Simulation summary

| Crystal | Symmetry | Case | Functional | Largest lasting magnetic moment of any d shell in the paramagnetic regime [Bohr magnetons] | Largest instantaneous d-electron local moment [Bohr magnetons] |
|---|---|---|---|---|---|
| ZnMn<sub>2</sub>C | P6<sub>3</sub>/mmc | N dopant on a C site, with 12.5% nitrogen | PBEsol+DMFT | 1.675 | 2.479 |